Calculated properties

| formula | symmetry | system | functional | minimum Au–As interatomic distance in charge state -1 [Å] | off-center distance of the Au dopant, charge state -1 [Å] |
|---|---|---|---|---|---|
| Al4Sb3As | P-43m | Au on the Al site (AuAl), an ordered alloy | DD-RSH-CAM | 2.53 | 0.13 |